[r²SCAN] MnAl₄ (space group Cm), (021)-oriented surface, outermost layer 2 Al, subsurface MnAl₂ and, on the other side, outermost layer Al, subsurface Al and Al: avg. surface energy γ_s = 1.26 J m-2, mean tensile surface stress averaged over in-plane directions = 1.2 N/m